Computed values

r²SCAN+SOC predicts that the (11-20) surface plane of InBi (indium monobismuthide) in P-6m2 (5.1 Å film) has a work function of 3.69 eV.
LDA predicts that the (100) surface of Ti5ZnGa2 in I4/mmm (4.0 Å film) has a work function of 3.61 eV.
LDA predicts that the (1 0 0) surface plane of PbCa4Te5 in I4/mmm (6.7 Å film) has a work function of 4.02 eV.
PBEsol gives the (1 0 0) surface plane of Al2MgBaSi in Imm2 (9.0 Å film) a work function of 3.16 eV.
r2SCAN gives the (0 1 0) surface plane of In2CuAg2Au3 in Cm (4.5 Å film) a work function of 4.69 eV.
BEEF-vdW predicts that the (0 1 0) surface plane of InLa2 in Pnma (11.1 Å film) has a work function of 3.26 eV.
HSE06 gives the (1 0 0) surface plane of Ag8Sb in I4/mmm (4.3 Å film) a work function of 3.92 eV.
HSE06 gives the (1 1 0) surface plane of Al3Ag7 in Pmm2 (4.7 Å film) a work function of 4.34 eV.
BLYP predicts that the (0 0 1) surface plane of Ag3Te2 in P-421m (10.2 Å film) has a work function of 4.75 eV.
HSE06 predicts that the (10-10) surface of NiZn2Al6 in P-62m (11.9 Å film) has a work function of 4.46 eV.
r2SCAN predicts that the (1 1 0) surface plane of Au2InSb in P4/mmm (11.2 Å film) (remark: doubtful) has a work function of 4.44 eV.
mBEEF predicts that the (0 1 0) surface plane of Al3Cu2NiHfSc2 in Amm2 (12.0 Å film) has a work function of 3.59 eV.
HSE06 gives the (10-10) surface of Y3PtIn3Sn2 in P-62m (19.5 Å film) a work function of 3.44 eV.
optPBE-vdW predicts that the (001) surface of Nb2B3 in Cmcm (9.3 Å film) has a work function of 4.40 eV.
HSE06 predicts that the (0 0 1) surface plane of Ir2Cr in Cmcm (8.5 Å film) has a work function of 5.26 eV.
MS-PBEl predicts that the (10-10) surface plane of In3PdRu2Sc3 in P-62m (19.8 Å film) has a work function of 3.68 eV.
HSE06 gives the (1 0 1) surface plane of Cu3ScY2 in P4/mmm (6.4 Å film) a work function of 3.32 eV.
r2SCAN gives the (110) surface of Fe5Pt4Pd in P2/m (4.6 Å film) a work function of 4.99 eV.
HSEsol predicts that the (3 1 1) surface plane of L12 AgPt3 in Pm-3m (4.8 Å film) has a work function of 5.61 eV.
r2SCAN gives the (1 1 0) surface plane of AlCu2Ag in P4mm (10.9 Å film) a work function of 4.67 eV.
PBEsol gives the (1 1 0) surface plane of W2NbSi6 in I4/mmm (4.5 Å film) a work function of 4.43 eV.
HSE06 gives a (100)-oriented film of Ni2Zr2Sb (about 10 Å thick (on the ordered crystal's own axes), with Co for the outermost Ni) a work function of 3.37 eV.
PBEsol gives the (10-10) surface plane of GaTi2C MAX phase (13.2 Å film) a work function of 3.81 eV.
r2SCAN gives the (0 0 1) surface plane of Ni4NbP2 in P42/mnm (3.5 Å film) a work function of 4.73 eV.
optPBE-vdW predicts that the (11-20) surface plane of ordered In0.75Ga0.25N in R-3m (4.8 Å film) (remark: doubtful) has a work function of 4.79 eV.
HSE06 gives an iron dopant on a platinum site (site 2 of 2) in a sheet of Pt3HfSe8 (1 in 9) a work function of 5.70 eV.
LDA predicts that the (1 0 0) surface plane of NiRhCaSi2 in I-4m2 (5.9 Å film) has a work function of 4.26 eV.
r²SCAN+SOC gives the (0 1 0) surface plane of Ga3InCu in P21/m (5.8 Å film) a work function of 4.49 eV.
HSE06 predicts that a (10-10) film of Mo2Zn (about 12 Å thick ({211} on the underlying cubic axes), with Al for the outermost Mo) (remark: doubtful) has a work function of 4.62 eV.
rev-vdW-DF2 predicts that the (1 0 0) surface plane of CuPtZr4 in I422 (13.3 Å film) has a work function of 3.46 eV.
HSE06 gives a (11-20) film of Ca2Mg2Cu (about 8 Å thick (on the ordered crystal's own axes), with Sr for the outermost Ca) a work function of 3.07 eV.
v2-sregTM gives the (10-10) surface plane of SnIn2Rh2 in P-3m1 (11.5 Å film) a work function of 4.50 eV.